1. Hg2 Se1 Te1(11-20) (P3m1), 9.1 Å film: r2SCAN meta-GGA electron affinity 4.58 eV
2. 1T-PtSe2 (P-3m1), sheet, 1 layer: DFT-LDA electron affinity 4.63 eV
3. As1 In3 P1 Sb1(100) (Imm2), 6.5 Å film: HSE06 hybrid DFT electron affinity 4.30 eV
4. silicon dioxide (SiO2) (P2_1), (100)-oriented surface, 13.0 Å film: r2SCAN+D3(BJ) electron affinity 4.53 eV [observed: SiO2 (phase not stated): electron affinity = 0.9 eV]
5. scacchite (MnCl2) (R-3m), sheet, 3 layers: DFT-LDA (remark: not the ground state) electron affinity 5.13 eV
6. Bi1 Sb1 Te3 (R3m), atomically thin sheet, 2 layers: r2SCAN+rVV10 (remark: doubtful) electron affinity 4.37 eV
7. mercuric sulfate (HgSO4) (Pmn2_1), (100)-oriented surface, 9.8 Å film: HSEsol electron affinity 5.66 eV
8. clinosafflorite (cobalt diarsenide), (010)-oriented surface, 5.8 Å film: DFT (PBE) electron affinity 4.56 eV
9. B1 magnesium selenide(110), 7.8 Å film: DFT (PBE) electron affinity 3.84 eV
10. hexagonal lanthana(0001), 6.2 Å film: r2SCAN+rVV10 electron affinity 1.53 eV [observed: La2O3 (P-3m1): electron affinity = 1.9 eV]
11. Cd3 S1 Se3 Zn1(010) (Cm), 10.4 Å film: DFT (PBEsol) electron affinity 4.26 eV
12. stannous oxide (SnO) (Pmn2_1), atomically thin sheet, 1 layer: HSE06@PBE electron affinity 2.70 eV [observed: SnO (P4/nmm): electron affinity = 3.8 eV (printed film about 4 nm thick, UPS)]
13. beta-silicon nitride(0001), 5.8 Å film: PBE+D3 electron affinity 3.91 eV [observed: Si3N4 (amorphous): electron affinity = 2.1 eV]
14. In2 S1 Se1 (P6_3mc), atomically thin sheet, 2 layers: r2SCAN+D3(BJ) (remark: doubtful) electron affinity 4.67 eV
15. As1 Nb2 P1(010) (Imm2), 3.4 Å film: DFT (PBEsol) electron affinity 4.86 eV
16. Mo1 Se2 Te4 W2, atomically thin sheet: WC electron affinity 3.81 eV